## Tl6SePo2 (C2/m)
hybrid DFT (HSE06) results
DOS within ~0.2 eV of E_F: 0.037 states/eV per atom

## ZrGa2Al3 (001) (C2/c), 7.8 Å slab
r2SCAN+SOC results
DOS within ~0.2 eV of E_F: 0.299 states/eV per atom

## Mg2CdN2 (I4/mmm)
DFT (r2SCAN) results
DOS within ~0.2 eV of E_F: 0.143 states/eV per atom

## Sc6Ru5Co (001) (Immm), 6.7 Å slab
HISS results
DOS within ~0.2 eV of E_F: 0.707 states/eV per atom

## Pt2AgCu4 (11-20) (R3m), 4.0 Å slab
DFT (r2SCAN) results
DOS within ~0.2 eV of E_F: 0.685 states/eV per atom

## Sc4SbTe3 (I4/mmm), (100) surface, 11.6 Å film
DFT-PBEsol results
DOS within ~0.2 eV of E_F: 0.641 states/eV per atom

## BaSr4Zn (101) (P4/mmm), 11.6 Å slab
DFT-PBEsol results
DOS within ~0.2 eV of E_F: 1.415 states/eV per atom

## TaAlSi (0001) (P3_212), 13.5 Å slab
WC results
DOS within ~0.2 eV of E_F: 0.497 states/eV per atom

## MnPdGa2 (P4/mmm)
hybrid DFT (HSE06) results
DOS within ~0.2 eV of E_F: 0.257 states/eV per atom
electron spin polarization in an energy window around E_F: 22.52 %
largest atomic spin magnetic moment: 3.560 μ_B

## MgLaZn (P-62m)
r2SCAN+SOC results
DOS within ~0.2 eV of E_F: 0.873 states/eV per atom

## Sn3AsTe2 (C2/m)
hybrid DFT (HSE06) results
DOS within ~0.2 eV of E_F: 0.417 states/eV per atom

## VSnPtSe6 (Cm)
DFT (r2SCAN) results
DOS within ~0.2 eV of E_F: 0.400 states/eV per atom
electron spin polarization in an energy window around E_F: 54.77 %
largest atomic spin magnetic moment: 1.592 μ_B